DFT results

AM05 run on TaNb3N4O4 (Cm) finished: hole conductivity effective mass (directional harmonic mean) = 1.715 mₑ
r²SCAN+rVV10 run on Br2F2K2Ni (C2/m, monoclinic) (remark: doubtful) finished: hole conductivity effective mass (directional harmonic mean) = 3.069 mₑ
r2SCAN run on InGa4Sb3Te3 (Pmm2) finished: hole conductivity effective mass (directional harmonic mean) = 0.436 mₑ, maximum zone-centre phonon frequency ω_max of the modelled cell = 227.8 cm-1, Ga5Sb3Te3–In5Sb3Te3 mixing energy (Pmm2 endmembers as reference) = 14.34 meV per atom
MS1 run on BaPdTe (F-43m, cubic) finished: hole conductivity effective mass (directional harmonic mean) = 0.210 mₑ